Calculated properties

GFN1-xTB (tight binding) predicts that S2 Se2 W1 Zr1 [P3m1] (remark: doubtful: it relaxed to a cell whose proportions differ from the given one's by over 8%) has a density of states N(E) averaged over approximately EF ± 0.2 eV of 0.722 states/eV per atom. WC predicts that Al3 Zn2 [P-3m1] (using the Au2Al3 cell parameters) (remark: doubtful) has a density of states N(E) averaged over approximately EF ± 0.2 eV of 0.439 states/eV per atom. TM predicts that Cl3 Hf1 K1 [P63/mmc] (remark: doubtful) has a density of states N(E) averaged over approximately EF ± 0.2 eV of 0.359 states/eV per atom. vdW-DF2 predicts that cobalt(III) selenide [P21/m] (+0.5% axial strain in the [001] direction) has a density of states N(E) averaged over approximately EF ± 0.2 eV of 0.534 states/eV per atom. LDA gives Ga1 In1 Ni4 Ti2 [P4/mmm] a density of states N(E) averaged over approximately EF ± 0.2 eV of 0.992 states/eV per atom. GGA-PBEsol gives Ag2 Cu3 Ru1 [P3m1] (+2.4% (0001) biaxial strain, out-of-plane dimension fixed) a density of states N(E) averaged over approximately EF ± 0.2 eV of 0.646 states/eV per atom, a spin polarization ratio near the Fermi energy of 2.27 % and a mean in-plane stress σ∥ (positive = tensile) of 8.381 GPa. GGA-PBEsol gives Au1 In2 La1 Pt1 [P4/nmm] a density of states N(E) averaged over approximately EF ± 0.2 eV of 0.637 states/eV per atom. r2SCAN+D3(BJ) predicts that Sr3 Tl1 [P4/mmm] (using the Sr3Al cell parameters) (remark: doubtful) has a density of states N(E) averaged over approximately EF ± 0.2 eV of 0.905 states/eV per atom and a ⟨vF⟩ of 3.785 10⁵ m/s. rev-vdW-DF2 predicts that Te4 Ti1 Zr1 [P2/m] (remark: doubtful: the average over energy may be far from the value at the Fermi level itself, and can even change the other way) has a density of states N(E) averaged over approximately EF ± 0.2 eV of 0.369 states/eV per atom. GGA-PBEsol gives Mn3 S1 Te2 [Imm2] (remark: not the ground state) a density of states N(E) averaged over approximately EF ± 0.2 eV of 0.647 states/eV per atom, a spin polarization ratio near the Fermi energy of -43.62 % and a largest local magnetic moment (spin contribution) of 4.231 μ_B. GGA-PBEsol gives Sc2Ni4AlSi3 [P-4m2] a density of states N(E) averaged over approximately EF ± 0.2 eV of 0.577 states/eV per atom. HSE03 gives Al5 Co4 Mo1 [P4/mmm] ((001) in-plane biaxial strain of -2.4%) a density of states N(E) averaged over approximately EF ± 0.2 eV of 0.359 states/eV per atom and a mean in-plane stress σ∥ (positive = tensile) of -3.582 GPa. r²SCAN predicts that Mo1 Nb4 Re1 [Cmmm] (at a pressure of 6 GPa) has a density of states N(E) averaged over approximately EF ± 0.2 eV of 0.545 states/eV per atom. HSE predicts that Ru3PtNiAl5 [P4mm] has a density of states N(E) averaged over approximately EF ± 0.2 eV of 0.221 states/eV per atom. PBEsol+SOC gives FePt [R-3m] a density of states N(E) averaged over approximately EF ± 0.2 eV of 0.766 states/eV per atom, a largest local magnetic moment (spin contribution) of 2.805 μ_B and a largest magnitude of the atomic orbital moment μL of 0.092 μ_B. Experimentally, FePt (CuAuI type, P4/mmm) has an ordered moment of 2.8 μB (for Fe, 300 K, ordered, moment parallel to c, neutron diffraction). vdW-DF3-opt1 gives Zr2B3 [Cmcm] a density of states N(E) averaged over approximately EF ± 0.2 eV of 0.394 states/eV per atom.